At the r²SCAN molecular dynamics level, the recoil ejection of Cl from the surface of clean Ge(100)-p(2×2) buckled-dimer surface after addition of 0.8 HCl per nm² (individual trajectory of chlorine recoiling perpendicularly outward from the very top of the slab, initial kinetic energy 4.011 eV, 1 Cl–Ge bond to the surface, 0 K, 1.28 nm² cell) shows a m(Cl) within the atomic spheres at t = 13.13 fs of 0.00 Bohr magnetons, a m(Cl) within the atomic spheres at t = 24.12 fs of 0.00 Bohr magnetons, a m(Cl) within the atomic spheres at t = 41.72 fs of 0.00 Bohr magnetons, a m(Cl) within the atomic spheres at t = 61.52 fs of 0.35 Bohr magnetons and a m(Cl) within the atomic spheres at t = 83.52 fs of 0.40 Bohr magnetons.